Calculated properties

When the BiAu2BaSb (100) surface (P4/nmm) (film thickness 7.4 Å) is calculated with r2SCAN+rVV10, the vacuum work function is 4.04 eV. We ran PBEsol on the PtSe (110) surface (P42/m) (film thickness 11.9 Å) and found that its vacuum work function is 4.80 eV. We ran SOGGA on a (101) film of Ta5Nb2 (about 10 Å thick ({710} on the underlying cubic axes), with W for the outermost Ta) and found that its vacuum work function is 3.84 eV. When the Al5Mn (10-10) surface (P6322) (film thickness 4.1 Å) is calculated with r2SCAN (remark: doubtful), the vacuum work function is 4.32 eV. When the Al2Ir2La (100) surface (P4/nmm) (film thickness 6.4 Å) is calculated with r2SCAN+D3(BJ), the vacuum work function is 4.01 eV. When a (0001) film of PdCo (around 8 Å thick, {111} surface in the parent cubic setting) is calculated with LDA, the vacuum work function is 5.39 eV. We ran PBEsol on the Ag5HfMg4 (101) surface (P4/mmm) (film thickness 6.3 Å) and found that its vacuum work function is 3.86 eV. We ran r2SCAN on the (10-10) surface of LaPdAg2In4 (R-3m) (5.4 Å film) and found that its vacuum work function is 3.84 eV.